At the SCAN level, tetragonal B5P2As2Sb (space group #119) (remark: doubtful: it includes the strain energy of another functional's geometry) shows a formation energy of -0.08 eV/atom. According to MACE-MPA-0 (machine-learned potential), Mg2CdZnTe4 (space group Pm) has a formation energy of -0.69 eV/atom.